An O atom (bonded to 2 Ga and 2 Zn; 3.38 Å from the defect) at interstitial H (charge -1; as a hydroxyl; nearest metals Ga at 2.4 Å, Ga at 2.5 Å, Zn at 2.8 Å, Ga at 2.9 Å and Ga at 3.0 Å) in amorphous Ga-Zn oxide (Ga:Zn = 5:1) was studied in LAK on r2SCAN geometries (remark: such values missed their lab check; a learned potential made the glass; metals trap two of the electrons; includes a lasting rearrangement of the glass; the sign means little, as η is near 1), where its ¹⁷O quadrupolar coupling constant C_Q equals 3.04 MHz.